First-principles data

[DD-RSH-CAM] orthorhombic MgZnO2 in Pmc21, point defect Ni_i, ordered alloy: distance from the Ni atom to its nearest neighbour, O (charge +2) = 2.05 Å, distance from the Ni atom to its nearest neighbour, O (charge +1) = 2.01 Å, distance from the Ni atom to its nearest neighbour, O (charge 0) = 1.88 Å
[DD-RSH-CAM] rutile GeO2 in P42/mnm, Ni on Ge's site: distance from the Ni atom to its nearest neighbour, O (charge -2) = 2.00 Å, displacement of the Ni atom from the lattice site (charge -2) = 0.00 Å
[r2SCAN] tetragonal hafnium orthosilicate in I41/amd, point defect Ni_Si: distance from the Ni atom to its nearest neighbour, O (charge -1) = 1.79 Å, displacement of the Ni atom from the lattice site (charge -1) = 0.00 Å, distance from the Ni atom to its nearest neighbour, O (charge -2) = 1.84 Å, displacement of the Ni atom from the lattice site (charge -2) = 0.10 Å, distance from the Ni atom to its nearest neighbour, O (charge -3) = 1.88 Å, displacement of the Ni atom from the lattice site (charge -3) = 0.04 Å
[DD-RSH-CAM] YAG (Y3Al5O12) in Ia-3d, Ni on Y's site: distance from the Ni atom to its nearest neighbour, O (charge +2) = 1.96 Å, displacement of the Ni atom from the lattice site (charge +2) = 0.67 Å, distance from the Ni atom to its nearest neighbour, O (charge +1) = 1.99 Å, displacement of the Ni atom from the lattice site (charge +1) = 0.69 Å, distance from the Ni atom to its nearest neighbour, O (charge 0) = 2.01 Å, displacement of the Ni atom from the lattice site (charge 0) = 0.63 Å
[DD-RSH-CAM] B-Nb2O5 in C2/c, Ni on Nb's site (remark: this charge state isn't settled): distance from the Ni atom to its nearest neighbour, O (charge -2) = 1.95 Å, displacement of the Ni atom from the lattice site (charge -2) = 0.17 Å, distance from the Ni atom to its nearest neighbour, O (charge -3) = 1.98 Å, displacement of the Ni atom from the lattice site (charge -3) = 0.16 Å, distance from the Ni atom to its nearest neighbour, O (charge -5) = 1.99 Å, displacement of the Ni atom from the lattice site (charge -5) = 0.18 Å
[DD-RSH-CAM] C-type dysprosia, substitutional nickel impurity at the dysprosium site, substitutional site 8a, coordination number 6 with O ligands, mean bond length at the site 2.28 Å (remark: this charge state isn't settled): distance from the Ni atom to its nearest neighbour, O (charge +3) = 1.97 Å, displacement of the Ni atom from the lattice site (charge +3) = 0.38 Å, distance from the Ni atom to its nearest neighbour, O (charge +2) = 2.06 Å, displacement of the Ni atom from the lattice site (charge +2) = 0.18 Å